Calculated properties

compound & symmetry & system & experiment & method & result \\
\hline
BiAlAsSb & R3m & - & - & MACE-MPA-0 (machine-learned potential) & volume per atom 26 Å^3/atom \\
PdPt$_{3}$Si$_{4}$ & Pm & +1% uniaxial strain parallel to [100] & - & DFT-PBE & volume per atom 15 Å^3/atom \\
Zr$_{3}$Cl$_{4}$F$_{2}$ & - & two-dimensional crystal, +1.5% in-plane uniaxial strain perpendicular to the shortest lattice vector, other dimensions fixed & - & PW91 & VBM depth below vacuum 4.1 eV \\
C54 TiGe$_{2}$ & Fddd & under biaxial strain of -1.5% in the (001) plane & unstrained TiGe2 (Fddd): band gap = 0 eV (metallic, no gap) & DFT-PBEsol & calculated energy gap 0.0 eV \\